{"compound": "NbNiB", "space_group": "Cmcm", "system": "r2SCAN structure, axes c < a < b", "method": "HSE06 + Boltzmann transport with a constant mean free path", "remark": "the same calculation in r2SCAN missed its lab check; the mean Hall coefficient's sign depends on the scattering that is assumed; so anisotropic that a polycrystal's value can lie far from the mean", "apparent carrier density from the size of the mean Hall coefficient at 295 K [×10²² cm⁻³]": 2.44, "Hall mobility at 295 K per nm of mean free path [cm²/(V s)]": 1.32}
{"compound": "monoclinic (P21/c) Hf0.5Zr0.5O2 with Ba on 3.12% of the cation sites and compensating vacancies on 1.56% of the O sites", "system": "clamped to the polar phase's (001) plane at -1% biaxial strain, in its own lowest orientation, one quasi-random Zr16Hf15BaO63 cell", "method": "DFT-r2SCAN", "remark": "not checked against measurements", "mean static permittivity (at fixed strain)": 18.8, "static permittivity normal to the film (at fixed strain, with its long axis along the film's normal and its twofold axis in the film's plane)": 16.2, "mean optical permittivity": 4.72, "lowest principal static permittivity (at fixed strain)": 15.7, "middle principal static permittivity (at fixed strain)": 20.3, "highest principal static permittivity (at fixed strain)": 20.3}